Computed values

[r2SCAN+rVV10] (C4H10O2N)Cl·H2O (P1): mean Bader basin volume (C) = 7.7 Å³, mean Bader basin volume (H) = 4.6 Å³, mean Bader basin volume (O) = 16.6 Å³, mean Bader basin volume (N) = 12.2 Å³, mean Bader basin volume (Cl) = 33.1 Å³